DFT results

hydroxylated α-Al2O3(0001), with 15.3 bridging OH per nm², O atom (in C5CrO5; bonded to C; 2.7 Å above the adsorbate-free surface's top heavy atom; one of 4 alike) of the adsorbed product of the step Cr(CO)6 → Cr(CO)5* + CO, coverage 0.73 per nm²; HSE06 ΔSCF on r2SCAN+rVV10 geometries (remark: not checked against measurements; the product may have lower forms); core-level O 1s binding-energy shift (relative to O bonded to C in gaseous Cr(CO)6): -2.04 eV
EtOH adsorbed on Ge(100)-(2×1), with one SH and one H on each dimer, and every SH on the same side of the row, coverage 0.78 per nm², intact; HSE06-D3//r2SCAN+rVV10 (remark: not checked against measurements); adsorption energy (negative if bound): -0.55 eV
Cl-substituted ZnTe (F-43m, Te-site dopant fraction 6.25%, dopant concentration 1.1×10²¹ cm⁻³), non-SOC calculation, ordered array of charge-neutral dopants, undoped r2SCAN+rVV10 cell parameters; r²SCAN (remark: the same calculation in HSE06 missed its lab check); calculated change in the band gap on doping (between the host-like band edges): -0.255 eV
cubic indium monoarsenide (InAs) (F-43m), under uniaxial tension along [211], all other stress components relaxed; RPBE; true tensile stress (at 15% tensile strain): 7.31 GPa; true tensile stress (at 17.5% tensile strain): 7.55 GPa; true tensile stress (at 20% tensile strain): 7.29 GPa
cubic ordered In0.25Al0.75P (P-43m), barium atom occupying an indium lattice site (Ba_In), ordered alloy; DD-RSH-CAM (remark: this method missed its lab check); transition level above valence band (+1/0): 0.88 eV; transition level below conduction band (+1/0): 1.67 eV; transition level above valence band (0/-1): 1.12 eV; transition level below conduction band (0/-1): 1.43 eV
zinc-blende InP (F-43m), B on In's site next to interstitial H, charge 0, spin 1/2, about C3v symmetry, nucleus: P with 1 H at 1.94 Å and 3 In at 2.54 Å, with the most spin; r2SCAN on HSE06 geometries (remark: this charge is never the stable one); net spin on the atom (in its Voronoi cell): 0.516 electrons
reaction Ru(CH3)Cp(CO)2* → Ru(CH3)(CO)2* + (Cp)* on Ru(0001) precovered with 1.9 (Cp) per nm², in-plane cell area 1.59 nm²; optB88-vdW//rev-vdW-DF2 (remark: the same calculation in rev-vdW-DF2 missed its lab check on clean surfaces' barriers; only an estimate, as no saddle converged; the clean surface's value is doubtful; it binds differently on the clean surface); energy of the transition state less that on the clean surface, both relative to the gas: -0.09 eV
Ta_Ni substitutional defect in amorphous Ni50Zr50, site-averaged; PBEsol on r2SCAN geometries (remark: not checked against measurements; a learned potential made the glass; only 1 site gave a value; sites were chosen for an easy hop of the host's atom); binding energy to a neighbouring Ni vacancy (positive if they attract): -0.20 eV; barrier to hop into a neighbouring Ni vacancy: 0.32 eV
clean (111) surface of Al, reaction AlHMe2 → AlMe2* + H* (dissociative adsorption), A = 1.10 nm² per surface cell; rev-vdW-DF2//r2SCAN+rVV10 (remark: not checked against measurements); adsorption energy before reaction (negative if bound): -1.11 eV; reaction energy (from the separated reactants to the product): -0.51 eV
Al(CH3)3 on (CH3)3CN-precovered Mo(110) (2.9 (CH3)3CN/nm²), in-plane cell area 1.75 nm²; RPBE//rev-vdW-DF2 (remark: the same calculation in rev-vdW-DF2 missed its lab check on clean surfaces; an adsorbed state may be short-lived; the clean surface's cell may differ in width); change in adsorption energy from the clean surface (positive if weaker): 2.29 eV
a-Ga-Zn-O (cation ratio Ga:Zn = 1:1), Zn atom (bonded to 4 O; 3.06 Å from the defect) at interstitial H (charge +1; as a hydroxyl; nearest metals Ga at 2.4 Å, Zn at 2.5 Å, Ga at 2.6 Å, Zn at 3.1 Å and Zn at 3.1 Å); r²SCAN (remark: not checked against measurements; a learned potential made the glass; includes a lasting rearrangement of the glass; without the cell's charged background, about 0.2 eV higher per unit of positive charge; with the core hole its sign may differ); initial-state Zn 1s binding-energy shift (relative to its element's mean in the defect-free film): 0.67 eV; initial-state Zn 1s binding-energy shift (relative to the same atom without the defect): 0.24 eV
gas-phase abstraction Ti(CH3CH(CH3)O)4 + H → Ti(CH3CH(CH3)O)3(CH3C(CH3)O) + H2; ωB97X-D3(BJ); Hirshfeld charge on the Ti in the first product: 0.59 e; H-H distance (new bond in the second product): 0.76 Å; H-H Mayer bond order (new bond in the second product): 1.00
a-Ga-Zn-O (cation ratio Ga:Zn = 1:2), O atom (neighbours Ga at 1.83 Å (which has 4 O), Ga at 1.89 Å (3 O), Zn at 1.98 Å (4 O); 2.81 Å from the defect) at interstitial H (charge -1; as H on metal; nearest metals Ga at 1.6 Å, Zn at 2.9 Å, Zn at 3.1 Å, Ga at 3.2 Å and Zn at 3.4 Å); LAK on r2SCAN geometries (remark: such values missed their lab check; a learned potential made the glass; usually not the lowest form at this charge); quadrupole coupling C_Q of ¹⁷O: 5.49 MHz; field-gradient asymmetry η: 0.55
melt-quenched amorphous InGaZnO4 (quench rate 3 K/ps), In atom (bonded to 6 O; 3.37 Å from the defect) at interstitial H (charge +1; as a hydroxyl; nearest metals Ga at 2.5 Å, In at 2.7 Å, Ga at 2.9 Å, In at 3.1 Å and Zn at 3.1 Å); LAK on r2SCAN geometries (remark: such values missed their lab check, which had only other elements; a learned potential made the glass); quadrupole coupling C_Q of ¹¹⁵In: -226 MHz
amorphous In-Ga oxide (In:Ga = 2:1), metal with a share of the trapped electrons at an O vacancy (charge 0); r2SCAN ΔSCF (remark: not checked against measurements; a learned potential made the glass; some sites may ionize in a larger cell; some sites aren't minima in HSE06; some sites include a lasting rearrangement of the glass); core-level In 3d binding-energy shift (relative to its element's mean in the defect-free film, mean over 40 sites where that is In): -0.33 eV; core-level In 3d binding-energy shift (relative to its element's mean in the defect-free film, lowest of 40 sites where that is In): -0.84 eV; core-level In 3d binding-energy shift (relative to its element's mean in the defect-free film, highest of 40 sites where that is In): 0.08 eV; scatter (1σ) of the core-level In 3d binding-energy shift (over 40 sites where that is In): 0.25 eV; core-level In 3d binding-energy shift (relative to its element's mean in the defect-free film, mean over the 5 sites where it's bonded to 3 O): -0.26 eV; core-level In 3d binding-energy shift (relative to its element's mean in the defect-free film, mean over the 16 sites where it's bonded to 4 O): -0.36 eV
cubic trimolybdenum silicide (Mo3Si) (Pm-3n), niobium atom occupying a silicon lattice site (Nb_Si); r²SCAN; Bader charge of Nb: 0.67 e; magnetic moment of Nb: 0 μB; relaxation volume: 8.2 Å³; shortest Nb-Mo distance: 2.79 Å
C6H6 adsorbed on the Rh(100) surface; detailed balance with unit sticking on r2SCAN+rVV10//rev-vdW-DF2 (remark: the same calculation in rev-vdW-DF2 missed its lab check on binding energies); log10 of the desorption rate constant in s⁻¹ (200 °C): -18.7; log10 of the desorption rate constant in s⁻¹ (300 °C): -12.5; log10 of the desorption rate constant in s⁻¹ (400 °C): -8.2
non-crystalline GeSe2, one H2 molecule, saddle point at a single cell's diffusion bottleneck, whose center is 2.21 Å from the closest atom of the guest-free glass, closest contact d(H–Se) = 2.72 Å; r2SCAN+rVV10 (remark: a learned potential made the glass); harmonic wavenumber of the guest with the glass held still (highest mode): 4320 cm-1; harmonic wavenumber of the guest with the glass held still (2nd highest mode): 540 cm-1; harmonic wavenumber of the guest with the glass held still (3rd highest mode): 390 cm-1; harmonic wavenumber of the guest with the glass held still (4th highest mode): 260 cm-1; harmonic wavenumber of the guest with the glass held still (5th highest mode): 120 cm-1
cubic iridium (Ir) (Fm-3m), (111) cleavage with Ag replacing Ir atoms at the fracture plane, Ag areal density 3.91 nm⁻², i.e. 1 per 4 in-plane primitive cells, uncharged cell, interlayer spacing 2.22 Å at the cut; PBEsol on rescaled r2SCAN geometries (remark: the same calculation in r2SCAN missed its lab check); change in the relaxed work of separation per Ag atom (its segregation energy from the crystal to the new surface, negative if it embrittles): -1.16 eV; relative change in the relaxed work of separation (from the pure crystal's): -13.7 %
non-crystalline In–Ga–Zn oxide with [In]:[Ga]:[Zn] = 2:1:1, O atom (neighbours Ga at 1.84 Å (which has 5 O), In at 2.11 Å (6 O), In at 2.30 Å (6 O), In at 2.39 Å (5 O); 2.74 Å from the defect) at interstitial H (charge -1; as H on metal; nearest metals In at 1.8 Å, Ga at 1.9 Å, Ga at 2.7 Å, Ga at 3.2 Å and In at 3.2 Å); LAK ΔSCF on r2SCAN geometries (remark: not checked against measurements; a learned potential made the glass; the structure isn't a minimum in HSE06; usually not the lowest form at this charge; includes a lasting rearrangement of the glass; without the cell's charged background, about 0.2 eV higher per unit of positive charge); core-level O 1s binding-energy shift (relative to its element's mean in the defect-free film): -0.27 eV
hydroxylated monoclinic-phase HfO2 (-111), OH site density 2.3 per nm² terminal plus 2.3 per nm² bridging, reaction O-H* + ZrCl4 → O-ZrCl3* + HCl (first ligand exchange), A = 1.31 nm² per surface cell; r2SCAN+rVV10; length of the new Zr-O bond in the product: 2.00 Å
sinoite (disilicon dinitride oxide), arsenic interstitial defect (As_i), at the lowest point of the migration energy curve; DD-r2SCAN (remark: a rival form or path lies close; not checked against measurements); relaxation volume (charge +1, Fermi level at the valence band top): 7.4 Å³; relaxation volume (charge +1, Fermi level at the conduction band bottom): 17.6 Å³
tetragonal hafnium(IV) silicate (HfSiO4) (I41/amd), yttrium atom occupying a hafnium lattice site paired with a boron atom occupying a silicon lattice site (Y_Hf–B_Si), charge -1, spin 1/2, about Cs symmetry, nucleus: Hf with 8 O at 2.06 to 2.45 Å, 2.2 Å from the atom with the most spin; HSE06 (remark: the isotropic part lacks core polarization); principal ¹⁷⁷Hf hyperfine value (smallest in size): -32.6 MHz; principal ¹⁷⁷Hf hyperfine value (middle in size): -39.4 MHz; principal ¹⁷⁷Hf hyperfine value (largest in size): -43.4 MHz
α-cristobalite SiO2(101) with 4.9 single silanols per nm², O atom (in C10H10LaO3; bonded to O and C; one of 2 alike) of the adsorbed product of the step O-La(C5H5)2* + O3 → O-La(C5H5)(C5H5O3)* (earlier: LaCp3 binds at O-H and loses Cp as CpH), coverage 0.61 per nm²; HSE06 ΔSCF on r2SCAN+rVV10 geometries (remark: not checked against measurements; the product may have lower forms; less sure, as electrons probably drifted into a level that the hole pulls down); core-level O 1s binding-energy shift (relative to O bonded to O in gaseous O3): -3.15 eV